Simulation summary

InHgRbBr6 (space group P312) was studied in PBEsol (remark: doubtful), where its hole effective mass mh* harmonically averaged over directions equals 2.838 m_0. Within vdW-DF2, rock salt CsF (under biaxial strain of +2.25% in the (001) plane, other dimensions fixed) (remark: doubtful) is found to have a hole effective mass mh* harmonically averaged over directions of 2.148 m_0. Tl3ClBr2 (space group P-3m1) was studied in LDA (remark: doubtful), where its hole effective mass mh* harmonically averaged over directions equals 0.320 m_0. Within PBEsol, Al2MnV (space group F-43m) (remark: doubtful: the gap is so narrow that the bands may be inverted) is found to have a hole effective mass mh* harmonically averaged over directions of 0.544 m_0. Within r²SCAN, TiSn3S5Se3 (space group R3m) is found to have a hole effective mass mh* harmonically averaged over directions of 0.652 m_0. SnAg2CaSe4 (space group I-4) was studied in LDA (remark: doubtful), where its hole effective mass mh* harmonically averaged over directions equals 0.282 m_0. Within HSE06, CoFeBa4O6 (space group C2/m) (remark: doubtful) is found to have a hole effective mass mh* harmonically averaged over directions of 0.993 m_0. Cu2MgSiS2Se2 (space group Fmm2) was studied in r²SCAN, where its hole effective mass mh* harmonically averaged over directions equals 0.574 m_0. InCuSiS4 (space group I-4) was studied in r²SCAN (remark: doubtful: two programs disagree under PBEsol), where its hole effective mass mh* harmonically averaged over directions equals 1.254 m_0. Cs2P2S5O (space group Imm2) was studied in PBEsol (remark: doubtful), where its hole effective mass mh* harmonically averaged over directions equals 1.378 m_0. Within LDA, PtNa2Br6 (space group R-3) (remark: doubtful) is found to have a hole effective mass mh* harmonically averaged over directions of 2.906 m_0. LiRbCsSb (space group P2_1/m) was studied in PBEsol (remark: doubtful), where its hole effective mass mh* harmonically averaged over directions equals 1.633 m_0. Cs4H3F (space group I4/mmm) was studied in PBEsol, where its hole effective mass mh* harmonically averaged over directions equals 0.595 m_0, its arithmetic mean of the Voigt and Reuss shear moduli equals 8.29 GPa, its Hill-averaged Young's modulus equals 20.39 GPa, its C11 equals 30.16 GPa and its C12 equals 3.71 GPa. Within optPBE-vdW, CuLi4AsBrCl (space group Imm2) is found to have a hole effective mass mh* harmonically averaged over directions of 1.043 m_0. CdNaAgSiS4 (space group I-4) was studied in PBEsol, where its hole effective mass mh* harmonically averaged over directions equals 1.183 m_0, its arithmetic mean of the Voigt and Reuss shear moduli equals 15.01 GPa, its Hill-averaged Young's modulus equals 41.14 GPa, its C11 equals 65.04 GPa and its C12 equals 47.28 GPa. RbAgF2 (space group R-3m) was studied in r²SCAN (remark: doubtful), where its hole effective mass mh* harmonically averaged over directions equals 4.344 m_0.